With rev-vdW-DF2, we obtain for the band of the bend of OH bonded to Si (mixed with the Si-O stretch of OH bonded to Si; 2 modes per cell) at the reacting site before the step O-SiMe3* + InMe3 → O-InMe2* + SiMe4 (earlier: SiMe3(NMe2) binds at O-H and loses NMe2 as HNMe2) on α-cristobalite SiO2(101) with 4.9 single silanols per nm² (1.6 nm² cell) (remark: such values missed their lab check in r2SCAN+rVV10) an intensity-weighted ⟨ν̃_harm⟩ of 879 1/cm.